DFT results

* ordered Zr0.5Ti0.5Te2 (P2/m), relaxed using the r2SCAN functional, b the shortest axis and a the longest: PBEsol (remark: without dispersion, so weakly bound layers or chains may lie too far apart) mean Fermi velocity 4.22 ×10⁵ m/s